Calculated properties

r2SCAN meta-GGA gives Cs$_3$Mo$_6$O$_{38}$P$_{10}$ (space group P$\bar{1}$) a spin-wave stiffness of 33 meV Å² and an A$_{ex}$ of 0.20 pJ/m.

r2SCAN meta-GGA predicts that Ni$_7$CaO$_{12}$ (space group Im$\bar{3}$) has a spin-wave stiffness of 566 meV Å² and an A$_{ex}$ of 7.4 pJ/m.

r2SCAN meta-GGA predicts that AlPd$_{14}$V (space group P4/mmm) has a spin-wave stiffness of 1290 meV Å² and an A$_{ex}$ of 2.4 pJ/m.

r2SCAN meta-GGA gives RhLaBa$_2$O$_6$ (space group Fm$\bar{3}$m) a spin-wave stiffness of 445 meV Å² and an A$_{ex}$ of 2.3 pJ/m.